[transition-state theory on r2SCAN+rVV10 (no better than guessing on published processes)] amorphous Si3N4 with 4.3 NH2 and 4.3 NH per nm² versus amorphous SiO2 with 4.1 OH per nm², initial uptake of HfCl4 after the inhibitor butanal (100 Pa; a full layer wherever it stays), precursor at 10 Pa (remark: this method missed its lab check on sticking probabilities; first steps on ideal surfaces, not a film's selectivity; one patch of a glass that a learned potential made; the slab has a lower form; this approach missed its lab check on selectivity): log10 of the uptake rate ratio of Si3N4 to SiO2 at 150 °C = 0.0, log10 of the uptake rate ratio of Si3N4 to SiO2 at 250 °C = 0.0, log10 of the uptake rate ratio of Si3N4 to SiO2 at 350 °C = 0.0